compound  space group  system  functional  remark  result
wurtzite BeO  P63mc  Ta on Be's site, with the pure elements as reservoirs  rev-vdW-DF2 with HSE06 band edges  not converged with the cell's size; not checked against measurements  formation energy with the Fermi level at midgap 8.43 eV; stable charge state q at midgap E<sub>F</sub> 1 e
β-Si<sub>3</sub>N<sub>4</sub>  -  iridium at an interstitial site, spin state with total moment 1 μB for defect charge 0 and 0 μB for defect charge -1  HISS  the carrier changes its orbital on the way; such barriers missed their lab check, and real ones can be far lower  classical e⁻ capture barrier (CCD curve crossing, q<sub>initial</sub> = 0) 0.47 eV; Marcus-theory energy barrier to electron capture, initial charge 0 0.15 eV; E<sub>b</sub> (Marcus), hole capture, q = -1 1.11 eV
W5Si3  I4/mcm  0.2 at.% excess Si  r2SCAN + transition-state theory with r2SCAN vibrations  this method missed its lab check on diffusion in compounds; leaves out a mechanism that could be faster; a lower path may exist  E<sub>a</sub>(W, ⊥ c, 300 °C) for net transport, non-tracer 4.52 eV; log10 of the mass-transport (not tracer) diffusion coefficient of W in cm²/s at 100 °C in the basal plane -62.6; log10 of the mass-transport (not tracer) diffusion coefficient of W in cm²/s at 300 °C in the basal plane -41.3; log10 of the mass-transport (not tracer) diffusion coefficient of W in cm²/s at 400 °C in the basal plane -35.4; pre-exponential factor of the net-transport (non-tracer) diffusion coefficient of W in the basal plane 0.03 cm²/s; activation volume for W diffusion perpendicular to the c axis, net transport rather than tracer 0.76 atomic volumes
Pt(111) (clean surface)  -  dichlorobis(cyclopentadienyl)hafnium adsorbed, simulation cell cross-section 1.07 nm²  transition-state theory on optB88-vdW//r2SCAN+rVV10  not checked against measurements; a lower, reacted state exists; its electronic state is in doubt  Arrhenius activation energy of molecular desorption at 250 °C 1.24 eV; base-10 logarithm of the rate constant for desorption of the intact molecule in s⁻¹ at 150 °C 3.3; base-10 logarithm of the rate constant for desorption of the intact molecule in s⁻¹ at 250 °C 6.2; base-10 logarithm of the rate constant for desorption of the intact molecule in s⁻¹ at 350 °C 8.1; base-10 logarithm of the rate constant for desorption of the intact molecule in s⁻¹ at 450 °C 9.4